Simulation summary

Calculations on hexafluorobutadiene adsorbed on hydroxylated α-Al2O3(0001), with 15.3 bridging OH per nm² (coverage 0.73 × 10¹⁴ cm⁻², molecular state) with RPBE-D3//r²SCAN+rVV10 (remark: not checked against measurements) yield an adsorption energy E_ads (negative = exothermic) of -0.52 eV.
With r²SCAN+rVV10, we obtain for TiCl4 adsorbed on fluorinated β-Ga2O3(010), with 2.9 terminal F and 8.7 bridging F per nm² (coverage 0.73 per nm², intact) (remark: not checked against measurements; the surface is metastable, as it has a lower form) an adsorption energy E_ads (negative = exothermic) of -1.50 eV.
Calculations on atomic O adsorbed on Si0.5Ge0.5(100)-(2×1), with one H on each dimer atom (surface coverage 0.82 /nm²) with ωB97M-V//r²SCAN+rVV10 (remark: not checked against measurements; one random arrangement of the alloy; a bond of the surface opens) yield an adsorption energy E_ads (negative = exothermic) of -6.48 eV and an E(adsorbate/surface) − E(surface) − ½E(O2) of -3.80 eV.
With r²SCAN+rVV10, we obtain for (hexafluoroacetylacetonato)(vinyltrimethylsilane)copper adsorbed on bare Cu(111) (coverage 0.67 × 10¹⁴ cm⁻², molecular state) (remark: this method missed its lab check; partly dissociated, with a bond stretched by over 18%) an adsorption energy E_ads (negative = exothermic) of -1.70 eV.
With RPBE//rev-vdW-DF2, we obtain for Al(CH3O)Cl2 adsorbed on Al-terminated Al3Ta(110) (remark: the same calculation in rev-vdW-DF2 missed its lab check) an E_ads (negative if bound) of -1.86 eV and a ΔE_f (vs. Al(s), CH4(g), H2O(g), HCl(g), H2(g)) of -3.16 eV.
With ωB97M-V//r²SCAN+rVV10, we obtain for Ta(NtBu)(NEt2)3 adsorbed on fluorinated monoclinic HfO2(-111), with 18.3 F per nm² (coverage 0.57 per nm², intact) (remark: not checked against measurements; the surface is metastable, as it has a lower form; a bond of the surface opens) an adsorption energy E_ads (negative = exothermic) of -1.72 eV.
Calculations on CHF3 adsorbed on Si(100)-(2×1) with one OH and one H per dimer, all OH on the same side of the row (coverage 0.85 × 10¹⁴ cm⁻², molecular state) with HSE06-D3//r²SCAN+rVV10 (remark: not checked against measurements) yield an adsorption energy E_ads (negative = exothermic) of -0.23 eV.
Calculations on SiH2I2 on the pristine trigonal α-quartz SiO2 (0001) surface closed by siloxane bridges (coverage 0.70 × 10¹⁴ cm⁻², molecular state) with r²SCAN+rVV10 (remark: not checked against measurements) yield an adsorption energy E_ads (negative = exothermic) of -0.31 eV.
With vdW-DF2, we obtain for Cl(ads) on bare Ti(0001), atomic adsorption (surface coverage 0.84 /nm²) (remark: the same calculation in r2SCAN+rVV10 missed its lab check) an adsorption energy E_ads (negative = exothermic) of -4.77 eV and an E(adsorbate/surface) − E(surface) − ½E(Cl2) of -3.64 eV.
Calculations on Al(C2H5)3 on the C2H5-modified CuAl2(001) slab (θ phase, aluminum termination, initial C2H5 surface density 4.1 per nm²) (A = 1.46 nm²) with optB88-vdW//rev-vdW-DF2 (remark: the same calculation in rev-vdW-DF2 missed its lab check on clean surfaces; the surface itself rearranges) yield an E_ads (negative if bound) of -0.86 eV.
Calculations on HBr on Mo(110) with 8.0 preadsorbed N atoms per nm² (A = 1.12 nm²) with rev-vdW-DF2 (remark: this method missed its lab check on clean surfaces) yield an E_ads (negative if bound) of -0.29 eV.
Calculations on AlMe3 adsorbed on β-Si3N4(0001) with 6.0 F and 6.0 NH per nm² (coverage 0.67 × 10¹⁴ cm⁻², molecular state) with ωB97M-V//r²SCAN+rVV10 (remark: not checked against measurements; counts from the monomer, though the vapour can be largely dimers; at best metastable, as a reacted form is lower in r2SCAN+rVV10) yield an adsorption energy E_ads (negative = exothermic) of -0.74 eV.
Calculations on BCl3 on the bare RuAl(110) surface (coverage 1.00 × 10¹⁴ cm⁻², molecular state) with rev-vdW-DF2 (remark: the same calculation in r2SCAN+rVV10 missed its lab check; at best metastable, as a reacted form is lower in r2SCAN+rVV10) yield an adsorption energy E_ads (negative = exothermic) of -0.71 eV.
Calculations on MoO2Br adsorbed on Si-terminated Mo3Si(110) with RPBE//rev-vdW-DF2 (remark: the same calculation in rev-vdW-DF2 missed its lab check) yield an E_ads (negative if bound) of -2.86 eV and a formation energy referenced to solid Mo and gas-phase HBr, H2O and H2 of -1.63 eV.
Calculations on MoOCl2 adsorbed on tetragonal MoSi2(110) with mixed Mo/Si termination with r²SCAN+rVV10//rev-vdW-DF2 (remark: the same calculation in rev-vdW-DF2 missed its lab check) yield an E_ads (negative if bound) of -4.58 eV and a formation energy referenced to solid Mo and gas-phase HCl, H2O and H2 of -3.61 eV.
Calculations on TiCl4 adsorbed on Ru(0001) precovered with 1 ML H in fcc hollows (coverage 0.99 × 10¹⁴ cm⁻², molecular state) with vdW-DF2 (remark: not checked against measurements) yield an adsorption energy E_ads (negative = exothermic) of -0.41 eV.